First-principles data

- gas-phase reaction SnMe3Br → SnMe3 + Br: PBE0-D3(BJ) Sn-Br bond distance to the departing ligand in the reactant complex 2.509 Å, total Wiberg-Mayer bond order to the leaving ligand 0.82, relaxed force constant of the bond that breaks 167 N/m, net Bader charge on the leaving group in the reactant -0.59 e, D_e to unrelaxed fragments 385 kJ mol⁻¹